Computed values

| formula | space group | case | theory | remark | result |
|---|---|---|---|---|---|
| pristine W(110) | - | reaction C4H11OSi* + H2O → SiMe3(OMe) + OH* at a full inhibitor layer of methoxytrimethylsilane (bound by SiMe3(OMe) → SiC4H11O* + ½ H2; 2.7 per nm²), 1.48 nm² cell | r2SCAN+rVV10 | this method missed its lab check on layers' densities and losses; some of the layer's molecules broke further as it was packed | activation barrier (from the adsorbed state) 0.65 eV; transition-state energy (relative to the separated reactants) 0.15 eV; reaction energy (from the separated reactants to the adsorbed products) -1.02 eV; reaction energy (from the separated reactants to the separated products) -0.44 eV; desorption energy of the gaseous product 0.58 eV |
| Y2Si2O7 in non-crystalline form | - | reaction Y-O + H2O → Y-OH + H-O of one molecule with one Y-O bond, at one 2.26 Å bond picked for a low product, with the attacked Y bonded to 8 O, and the leaving O to 1 Si and 2 Y at angles of 98° and 141° to the bond, with the molecule beside it, before it reacts | r2SCAN+rVV10 | a learned potential made the glass; other bonds change too | Bader charge of the attacked Y 2.33 e; Bader charge of the leaving O -1.56 e; Bader charge of the molecule's O -1.35 e; Bader charge of the transferred H 0.67 e |
| non-crystalline InGaZnO4 formed by cooling at 270 kelvin per picosecond | - | O atom (bonded to 2 In and 1 Zn; 3.21 Å from the defect) at an O vacancy (charge +2; the missing O was bonded to 2 In and 1 Ga; nearest metals Ga at 2.1 Å, In at 2.4 Å, In at 2.8 Å, Ga at 3.5 Å and In at 3.8 Å) | HSE06 on r2SCAN geometries | such values missed their lab check; a learned potential made the glass; includes a lasting rearrangement of the glass; the sign means little, as η is near 1 | quadrupole coupling C_Q of ¹⁷O 5.86 MHz |
| SiO2 on Ge(001) | - | O atom (bonded to 1 Si at 1.60 Å and 1 Ge at 1.76 Å with an angle of 149°; 0.4 Å into the amorphous SiO2 from the interface) in a stack | HSE06 ΔSCF | atoms' shifts narrowly missed their lab check; one small model of the interface | core-level O 1s binding-energy shift (relative to the mean line inside the amorphous SiO2) -1.16 eV |
| AlN(10-10), with one F on each top Al and one H on each top N | - | etch step *AlF + *NH + HF(g) + HF(g) → *AlF-F + *NH-H + HF(g) (HF splitting its H-F bond over AlF and NH, with a second HF as the proton's relay), 0.93 nm² cell | HSE06-D3(BJ)//r2SCAN+rVV10 | not checked against measurements | co-adsorption energy of both molecules before reaction (negative if bound) -0.92 eV; reaction energy (from the separated reactants to the separated products) 1.45 eV; reaction energy (from the separated reactants to the separated products, at the best site found) 1.01 eV; reaction energy (from the separated reactants to the adsorbed products, before desorption) 0.93 eV |
| hydrogenated amorphous silicon carbonitride (SiCN:H) with 39% H (modelled as Si36N22C28H54) | - | reaction Si-N + HF → Si-F + H-N of one molecule with one Si-N bond, at one 1.76 Å bond picked for a low transition state, with the attacked Si bonded to 1 H, 1 N and 2 C, and the leaving N to 3 Si at angles of 106° and 117° to the bond | PBE0-D3(BJ) on r2SCAN+rVV10 geometries | the same calculation in r2SCAN+rVV10 missed its lab check on reaction energies; the glass is a bond-switching model | reaction energy (from the free gas and the empty glass, negative if favourable) -1.14 eV |
| Ni-doped m-ZrO2 (P21/c), 9.38 cat% Ni, with 4.69% compensating O vacancies | - | stress-free, one quasi-random Zr29Ni3O61 cell | GGA-PBEsol | the gap is narrow, which makes responses unsure | mean static permittivity (at fixed strain) 19.6; lowest principal static permittivity (at fixed strain) 17.3; middle principal static permittivity (at fixed strain) 19.9; highest principal static permittivity (at fixed strain) 21.6 |
| Ir3 La1 | R-3m, No. 166 | r2SCAN structure | GGA-PBEsol | - | mean Fermi velocity 2.68 ×10⁵ m/s |